Simulation summary

Within r²SCAN+rVV10, tetragonal RbCdF3 is found to have a formation energy of -2.7 eV per atom.
Within r²SCAN+rVV10, Co3Ti2O8 (space group Imm2) is found to have a formation energy of -2.2 eV per atom.
BaBO2Cl (space group P21) was studied in r²SCAN+rVV10, where its formation energy equals -3.0 eV per atom.
LiMnTe2 (space group No. 7) was studied in DFT-r2SCAN, where its formation energy equals -0.6 eV per atom.
LiAgMn2O5 (space group No. 12) was studied in r²SCAN+U, where its formation energy equals -1.7 eV per atom.
K2W3Mo3Te6 (space group No. 174) was studied in r²SCAN+rVV10, where its formation energy equals -0.5 eV per atom.
Within r²SCAN+rVV10, RbAg2SbTe3 (space group No. 8) is found to have a formation energy of -0.3 eV per atom.
Within DFT-r2SCAN, MgMo2O7 (space group R-3m) is found to have a formation energy of -2.3 eV per atom.
TaB4 (space group Cmcm) was studied in DFT-r2SCAN, where its formation energy equals -0.3 eV per atom.
Within DFT-r2SCAN, YPt2Si2 (space group P4/nmm) is found to have a formation energy of -1.2 eV per atom.
Within r²SCAN+rVV10, Ba3MnO4 (space group P21) is found to have a formation energy of -2.6 eV per atom.
PbLaSbO6 (space group P6322) was studied in DFT-r2SCAN, where its formation energy equals -2.0 eV per atom.
Within DFT-r2SCAN, SrMn2O4 (space group No. 88) is found to have a formation energy of -2.4 eV per atom.
Within DFT-PBE, Nd2Pt2Pb (space group No. 127) is found to have a formation energy of -1.0 eV per atom.
Within r²SCAN+rVV10, IrTeBr (space group P42/mmc) is found to have a formation energy of -0.3 eV per atom.
Within r²SCAN+U, SbF5 (space group No. 4) is found to have a formation energy of -2.4 eV per atom.
Within r²SCAN+rVV10, Ag2CaSiS4 (space group No. 121) is found to have a formation energy of -1.0 eV per atom.
Within DFT-PBE, Li2CuO5 (space group No. 38) is found to have a formation energy of -0.8 eV per atom.
Within DFT-r2SCAN, Sr3Mn2As3H (space group P-62m) is found to have a formation energy of -0.9 eV per atom.
Within r²SCAN+rVV10, Rb2LiBiBr6 (space group No. 12) is found to have a formation energy of -1.4 eV per atom.
LuNi2B2C (space group No. 139) was studied in DFT-r2SCAN, where its formation energy equals -0.6 eV per atom.
Within DFT-r2SCAN, Ti4P7 (space group No. 6) is found to have a formation energy of -0.9 eV per atom.
Within DFT-r2SCAN, Gd2ZnTe4 (space group Fd-3m) is found to have a formation energy of -1.3 eV per atom.
Mg5As3H (space group No. 160) was studied in r²SCAN+rVV10, where its formation energy equals -0.5 eV per atom.
Li3CuS2 (space group No. 72) was studied in DFT-r2SCAN, where its formation energy equals -1.2 eV per atom.
Within r²SCAN+U, Mn2Tc3O8 (space group No. 160) is found to have a formation energy of -1.8 eV per atom.
Within r²SCAN+rVV10, Cs2CoAs2 (space group No. 38) is found to have a formation energy of -0.4 eV per atom.
Within DFT-r2SCAN, Li2MnReO6 (space group No. 146) is found to have a formation energy of -1.9 eV per atom.
wurtzite FeN (space group P63mc) was studied in DFT-PBE, where its formation energy equals 0.0 eV per atom.
CsAs4O6F (space group No. 1) was studied in r²SCAN+rVV10, where its formation energy equals -1.5 eV per atom.
Within DFT-r2SCAN, Fe3Zn (space group No. 194) is found to have a formation energy of 0.0 eV per atom.
Within DFT-r2SCAN, Fe2Sc2Mo2O13 (space group No. 149) is found to have a formation energy of -2.3 eV per atom.